{"formula": "Si2H6 adsorbed on a bare TiN(100) slab", "case": "molecularly adsorbed at 0.86 per nm²", "xc": "rev-vdW-DF2", "remark": "the same calculation in r2SCAN+rVV10 missed its lab check", "adsorption energy, negative when adsorption is favourable [eV]": -0.86}
{"formula": "HCOOH adsorption on OH- and H-covered Si(100)-2×1, one OH and one H per dimer, all OH on the same side of the row", "case": "molecularly adsorbed at 0.85 per nm²", "xc": "RPBE-D3//r2SCAN+rVV10", "remark": "not checked against measurements; at best metastable, as a reacted form is lower in r2SCAN+rVV10", "adsorption energy, negative when adsorption is favourable [eV]": -0.55}
{"formula": "Hf(MeCp)2Me(OMe) adsorbed on amorphous SiO2 with 4.1 OH per nm²", "case": "molecularly adsorbed at 0.69 per nm²", "xc": "HSE06-D3//r2SCAN+rVV10", "remark": "the same calculation in r2SCAN+rVV10 missed its lab check; one small patch, and a learned potential made the glass; the surface is metastable, as it has a lower form", "adsorption energy, negative when adsorption is favourable [eV]": -1.61}
{"formula": "atomic Cl adsorbate on non-crystalline HfO2 with 6.7 OH per nm²", "case": "areal density of adsorbates: 0.84 nm⁻²", "xc": "HSE06-D3//r2SCAN+rVV10", "remark": "not checked against measurements; one small patch, and a learned potential made the glass", "adsorption energy, negative when adsorption is favourable [eV]": -1.41, "E(adsorbate/surface) − E(surface) − ½E(Cl2) [eV]": -0.09}
{"formula": "NEt3 adsorbed on Ru(0001), with a full layer of H in fcc hollows", "case": "molecularly adsorbed at 0.99 per nm²", "xc": "r2SCAN+rVV10", "remark": "not checked against measurements; at best metastable, as a reacted form is lower in r2SCAN+rVV10", "adsorption energy, negative when adsorption is favourable [eV]": -0.69}
{"formula": "NH3 adsorbate on a clean bixbyite Y2O3(111) slab", "case": "molecularly adsorbed at 0.52 per nm²", "xc": "rev-vdW-DF2//r2SCAN+rVV10", "adsorption energy, negative when adsorption is favourable [eV]": -0.91}
{"formula": "Al(N(CH3)2)I2 adsorbed on Al-terminated θ-CuAl2(001)", "xc": "r2SCAN+rVV10//rev-vdW-DF2", "remark": "the same calculation in rev-vdW-DF2 missed its lab check", "surface binding energy of the adsorbate, Eb (negative if bound) [eV]": -2.56, "formation energy referenced to solid Al and gas-phase CH4, NH3, HI and H2 [eV]": -2.73}
{"formula": "NHNH adsorbed on the nitrogen-terminated (10-11) face of epsilon-phase TaN", "xc": "optB88-vdW//rev-vdW-DF2", "remark": "the same calculation in rev-vdW-DF2 missed its lab check", "surface binding energy of the adsorbate, Eb (negative if bound) [eV]": -4.56, "formation energy w.r.t. NH3(g) + H2(g) [eV]": -1.38}
{"formula": "OH/Cu(100), clean surface", "case": "molecularly adsorbed at 0.99 per nm²", "xc": "rev-vdW-DF2", "remark": "the same calculation in r2SCAN+rVV10 missed its lab check", "adsorption energy, negative when adsorption is favourable [eV]": -3.33}
{"formula": "Hf(NMe2)4 adsorbed on bare rutile TiO2(110)", "case": "molecularly adsorbed at 0.87 per nm²", "xc": "r2SCAN+rVV10", "remark": "not checked against measurements; partly dissociated, with a bond stretched by over 18%; the gap nearly closes, so it's sensitive to the cell and method; depends on the slab's thickness; at best metastable, as a reacted form is lower in r2SCAN+rVV10", "adsorption energy, negative when adsorption is favourable [eV]": -2.68}
{"formula": "Al(CH3)3 adsorbed on CH3-precovered Rh(111) with 3.0 CH3 per nm²", "case": "in-plane cell area 1.01 nm²", "xc": "optB88-vdW//rev-vdW-DF2", "remark": "the same calculation in rev-vdW-DF2 missed its lab check on clean surfaces; the search may have missed a lower arrangement of the layer", "surface binding energy of the adsorbate, Eb (negative if bound) [eV]": -2.31, "change in adsorption energy relative to the clean surface (positive = weaker binding) [eV]": -0.15}
{"formula": "AlMeCl2 adsorbed on bare monoclinic ZrO2(-111)", "case": "molecularly adsorbed at 0.75 per nm²", "xc": "ωB97M-V//r2SCAN+rVV10", "remark": "not checked against measurements; counts from the monomer, though the vapour can be largely dimers", "adsorption energy, negative when adsorption is favourable [eV]": -3.43}